Simulation summary

According to HSE06+D3(BJ), CP2OSe2 [P212121] has a calculated direct band gap of 1.440 eV and a median optical excitation energy of 4.354 eV.